Computed values

Task: estimate the ωB97M-V//r2SCAN+rVV10 result for the reaction O-Mn(C5H5)* + HCOOH → O-Mn(O2CH)* + CpH (co-reactant's ligand exchange; following O-H* + MnCp2 → O-Mn(C5H5)* + CpH; the grafted Mn is bonded to one O and one OH of the surface) on hydroxylated α-cristobalite SiO2(101) with 4.9 single silanols per nm² (1.63 nm² slab cell) (remark: not checked against measurements; the reference surface isn't in its lowest form; the reference surface relaxed to a lower form; the surface rearranged as it relaxed).
Answer: reactant adsorption energy (negative if bound) -0.96 eV, reaction energy after desorption of the gaseous product, relative to the separated reactants -0.49 eV, ΔE_rxn from the separated reactants to the separated products, at the most favourable site found -0.55 eV, ΔE_rxn from the separated reactants to the adsorbed products, prior to desorption -1.19 eV and desorption energy E_des (gaseous product) 0.70 eV